First-principles data

formula  symmetry  method  volumetric mass density [g/cc]  average nearest-neighbour interatomic distance [Å]  lattice parameter a [Å]  unit-cell parameter c [Å]  average Hf-site bond length (6 nearest neighbors) [Å]
NbHfC$_{2}$  P$\bar{6}$m2  DFT (PBE)  10.03  2.280  3.206  10.99  2.327